## chalcopyrite CuInSe2(110) surface (I-42d), 8.3 Å film
PBE+D3 results
electron affinity: 4.18 eV
expt.: CuInSe2 (I-42d): electron affinity = 4.58 eV

## CoNiB (Fmmm)
vdW-DF results
net magnetic moment: 0.19 μB per atom

## In2GaPAs2 (P3m1)
DFT (PBE) results
formation energy: -0.23 eV per atom

## TaNiSi2 (Pmn21), (100) surface, 8.2 Å film
rev-vdW-DF2 results
calculated band gap: 0.00 eV

## SnSi4C3Ge2 (P3m1)
PET-OMat-S (machine-learned potential) results
bulk modulus: 109 GPa

## GaBP2 (R3m), Sn(Ga), 1 in 7
r2SCAN+D3(BJ) results
lattice constant a: 3.515 Å
lattice constant c: 17.78 Å
mean distance from the doped site to its 4 nearest neighbours: 2.416 Å
change in volume per atom: 1.518 %

## GeSb2Te4 (R-3m), Ga substituting for Ge, 1 in 4
DFT (r2SCAN) results
substitution energy: -0.45 eV

## Sc2ZrAs2Se2 (Pmmm), S(Se) (next to 2 Sc and 2 Zr), 1 in 8
MACE-MPA-0 (machine-learned potential) results
substitution energy: -0.28 eV

## TiNiSi4 (R-3m), (11-20) surface, 7.3 Å film
DFT (PBE) results
mean distance to the nearest neighbour: 2.349 Å
distance between the film's outermost nuclei: 5.563 Å
shortest distance between two atoms: 2.283 Å

## GaAlO3, slab cut parallel to the (0001) plane, about 9 Å thick, with Bi for the outermost Ga
DFT (PBE) results
ionization potential: 4.44 eV

## HfTaNbC3 (I4mm), (110) surface, 4.5 Å film
DFT (r2SCAN) results
work function: 3.14 eV

## MnFeO2 (I41/amd)
DFT (PBEsol) results
calculated band gap: 0.00 eV